First-principles data

[AM05] tetragonal YGaN2 (space group P4/mmm): enthalpy of formation = -0.66 eV per atom
[PBE] tetragonal Ag2ZnO4 (space group I4_1/amd) (remark: doubtful: it includes the strain energy of another functional's geometry): enthalpy of formation = -0.35 eV per atom
[PBEsol] trigonal WHfS3Se (space group P3m1) (remark: doubtful: it includes the strain energy of another functional's geometry): enthalpy of formation = -0.98 eV per atom
[PBEsol] tetragonal PbCaTa2O6 (space group I-42m): enthalpy of formation = -2.54 eV per atom
[WC] trigonal ordered Sn1.5Ge0.5C (space group P3m1) (remark: doubtful: it includes the strain energy of another functional's geometry): enthalpy of formation = 0.76 eV per atom
[PET-OMAD-S (machine-learned potential)] orthorhombic MgSnSSe (space group Pmm2): enthalpy of formation = -0.81 eV per atom
[r2SCAN] trigonal GePtS2Se2 (space group P3m1) (remark: doubtful: it includes the strain energy of another functional's geometry): enthalpy of formation = -0.29 eV per atom
[PET-OMat-S (machine-learned potential)] BaZrPCl (space group R3m): enthalpy of formation = -1.33 eV per atom
[SevenNet-0 (machine-learned potential)] tetragonal ordered AlP0.5Sb0.5 (space group P-4m2): enthalpy of formation = -0.35 eV per atom
[r2SCAN+rVV10] Sn3SSe2 (space group I4/mmm) (remark: doubtful: it includes the strain energy of another functional's geometry): enthalpy of formation = -0.45 eV per atom
[rev-vdW-DF2] Ca3Cu2O4Cl2 (space group I4/mmm): enthalpy of formation = -2.18 eV per atom
[MS2] orthorhombic antimony selenobromide (space group Pnma) (remark: doubtful: it includes the strain energy of another functional's geometry): enthalpy of formation = -0.46 eV per atom
[LDA] trigonal AuInS2 (space group P3m1): enthalpy of formation = -0.30 eV per atom
[r2SCAN] Pb2SSe (space group R-3m): enthalpy of formation = -0.70 eV per atom
[rSCAN] tetragonal magnesium aluminate (space group I4/mmm) (remark: doubtful: it includes the strain energy of another functional's geometry): enthalpy of formation = -2.16 eV per atom [expt.: MgAl2O4 (Fd-3m): formation enthalpy -2299.1 kJ/mol, or -3.4041 eV/atom (298.15 K, oxide melt solution calorimetry)]
[PBE] trigonal Pt4CoAl3 (space group P3m1) (remark: doubtful: it includes the strain energy of another functional's geometry): enthalpy of formation = -0.52 eV per atom
[PBEsol] trigonal CSi5 (space group P3m1): enthalpy of formation = 0.27 eV per atom
[PBE] tetragonal Cr4Ta4Si7 (space group I4/mmm): enthalpy of formation = -0.43 eV per atom
[MACE-MPA-0 (machine-learned potential)] orthorhombic YAuS2O8 (space group Amm2): enthalpy of formation = -1.75 eV per atom
[LDA] Mg3SiSe (space group P3m1): enthalpy of formation = -0.27 eV per atom
[MACE-MPA-0 (machine-learned potential)] hexagonal ordered In0.5Al0.5N (space group P-6m2): enthalpy of formation = -0.33 eV per atom
[PBE] inverse Heusler Fe2NiSi (remark: doubtful: it includes the strain energy of another functional's geometry): enthalpy of formation = -0.27 eV per atom
[PBEsol] hexagonal DyFePt4 (space group P-6m2): enthalpy of formation = -0.53 eV per atom
[PBE] W6AlSiC4 (space group P-6m2): enthalpy of formation = 0.13 eV per atom